Computed values

## amorphous SiO2 with a surface OH density of 4.1 nm⁻², band of the symmetric C-H stretch of CH3 bonded to C (2 modes per cell) at the reacting site before the step O-H* + (O)2Hf(NEtMe)2* → (O)3Hf(NEtMe)* + HNEtMe (earlier: Hf(NEtMe)4 binds at O-H and loses NEtMe as HNEtMe, then the grafted group loses NEtMe as HNEtMe to another O-H), 1.5 nm² cell
PBEsol results
remark: not checked against measurements; one small patch, and a learned potential made the glass
IR intensity per cell with the field normal to the surface: 10 km/mol